We ran harmonic transition-state theory on RPBE//rev-vdW-DF2 on the reaction CH3CNCH3* → CH3CNCH2* + H* on Al/Rh-terminated RhAl(110) and found that its log10(k$_1$/s⁻¹), forward step, T = 200 °C is -2.7, its log10(k$_1$/s⁻¹), forward step, T = 300 °C is -0.1, its log10(k$_1$/s⁻¹), forward step, T = 400 °C is 1.8 and its log10 k$_b$ (s⁻¹ per site, unit coverages) at 300 °C is 7.2.
When a single Zn dopant replacing a host atom 4.0 Å under the Rh(110) surface is calculated with RPBE on rescaled rev-vdW-DF2 geometries (remark: the same calculation in rev-vdW-DF2 missed its lab check on pure metals; run without spin, though it may be magnetic), the Zn_Rh defect formation energy with chemical potentials from solid Zn and solid Rh is -0.54 eV and the solute segregation energy (zero at the corresponding site 5.2 Å deep, negative where this site is more stable) is -0.03 eV.
We ran r²SCAN on r²SCAN+rVV10 geometries on the reaction Si-H + NH3 → Si-NH2 + H2 of one molecule with one Si-H bond in Si$_{44}$N$_{62}$H$_{26}$ supercell representing amorphous SiN:H with 20 at% H (scissile bond 1.48 Å, one site picked for a low-lying TS, Si reaction center bound to H (1.48 Å), N (1.72 Å), N (1.73 Å) and N (1.75 Å), departing H bound to 1 Si) (remark: barely checked against measurements; the glass is a bond-switching model; probably about 0.2 eV too low, to judge by coupled cluster on molecules; the highest of 2 saddles) and found that its E$_{TS}$ (vs. free gas + empty glass) is 1.22 eV and its reaction barrier measured from the molecule's most stable state beside the bond is 0.65 eV.
When B$_6$C (space group Cmcm) is calculated with rev-vdW-DF2 (remark: not checked against measurements), the Δ$_f$G at T = 200 °C within the harmonic approximation is -0.042 eV atom⁻¹, the Δ$_f$G at T = 300 °C within the harmonic approximation is -0.042 eV atom⁻¹ and the Δ$_f$G at T = 400 °C within the harmonic approximation is -0.043 eV atom⁻¹.